Simulation summary

Cu2Sb, thin (001)-oriented layer, around 12 angstroms thick, outermost antimony swapped out for lead | r²SCAN | electron work function 4.08 eV
monoclinic CoNiSe4(110) surface (P2/m, no. 10), 11.6 Å thick | PBEsol | electron work function 4.87 eV
hcp Cu(0001) surface, 12.3 Å thick | PBEsol | electron work function 4.96 eV; vs lab value: Cu (Fm-3m): work function 4.46 eV (mean of literature values, contact potential)
Heusler Ni2MgSn(110) surface, 10.8 Å thick | r²SCAN | electron work function 4.21 eV